## TiNbN$_{2}$ (titanium niobium nitride) in #123, +1.6% biaxial strain in the (001) plane
DFT-LDA results
density of states within about 0.2 eV of the Fermi level: 0.487 states/eV per atom
mean Fermi velocity: 7.589 10⁵ m/s
mean in-plane stress, positive in tension: 11.73 GPa